Simulation summary

* intermetallic Ti2W2Mn (I4/mmm): r2SCAN field gradient Vzz (Ti) 0.35 ×10²¹ V/m², field gradient's asymmetry (Ti) 0.00, quadrupole coupling size (Ti) 2.11 MHz, highest NQR line (Ti) 0.453 MHz, field gradient Vzz (W) 3.07 ×10²¹ V/m², field gradient's asymmetry (W) 0.00
* silver tungsten chloride (Ag3WCl8) (C222): HSE06 sizes of the largest moments within atomic spheres (W) 0.58 μB
* cesium titanium selenide (Cs2TiSe3) (C2/m): r2SCAN+rVV10 formation energy -1.49 eV/atom
* HfNbB3 (Cmcm): r2SCAN volume 10.5 Å³/atom